monoclinic ZrPtSe$_2$Te$_2$ (Cm, monoclinic) by vdW-DF-cx → computed band gap 0.00 eV
trigonal W$_2$MoGeC$_4$ (P3m1, trigonal), biaxially strained by +1% in the (11$\bar{2}$0) plane by LDA → D(E) averaged from about 0.2 eV below to about 0.2 eV above E$_F$ 0.518 states/eV per atom
LaSnN (P4/nmm) by r²SCAN → D(E) averaged from about 0.2 eV below to about 0.2 eV above E$_F$ 0.818 states/eV per atom, unscreened plasma energy averaged over polarisation directions 4.386 eV, ω$_p$ (basal plane) 5.322 eV, c-axis unscreened plasma energy 1.030 eV, orientation-averaged ρλ product 14.02 10⁻¹⁶ Ω m², resistivity–mean free path product in the basal plane 9.725 10⁻¹⁶ Ω m²
monoclinic ordered In$_{0.75}$Ga$_{0.25}$Sb (Pm, monoclinic) by PET-MAD-S 1.6+D3(BJ) (machine-learned potential) → volume 32.9 Å³ per atom
monoclinic ZrSn$_2$S$_4$Se$_2$ (Cm, monoclinic) by r2SCAN50 → computed minimum direct band gap 4.070 eV
rhombohedral ordered MnS$_{0.4}$Te$_{0.6}$ (R3m, rhombohedral) by PBEsol (remark: not the ground state) → D(E) averaged from about 0.2 eV below to about 0.2 eV above E$_F$ 0.695 states/eV per atom, spin polarization near E$_F$ -34.92 %, largest local magnetic moment (spin contribution) 4.214 μB
K6Hg3O (C2/m), at 2 GPa by PBEsol (remark: without LO-TO splitting) → top zone-centre optical mode 300 1/cm
tetragonal La-Zn-Ga compound La$_3$Zn$_2$Ga (P4/mmm, tetragonal), biaxially strained by -0.75% in the (100) plane by r²SCAN → c lattice constant 11.35 Å, ρ$_{calc}$ 6.458 g cm⁻³, average nearest-neighbor distance ⟨d$_{NN}$⟩ 3.237 Å, min. La–1NN distance 3.224 Å, distance from lanthanum to the furthest atom in its first coordination sphere 3.279 Å, strain along the (100) plane normal 0.870 %
Mg3ZnSi2O8 (R-3m) by PBEsol (remark: without LO-TO splitting) → top zone-centre optical mode 808 1/cm
hexagonal yttrium tantalum boride (YTaB$_4$) (P6/mmm, hexagonal) by MS1 → computed band gap 0.00 eV
Ga2AlInP4 (Cm) by r²SCAN → volume 21.9 Å³ per atom
La2AsS (P4/mmm) by HISS → Debye temperature from elastic constants 317.1 K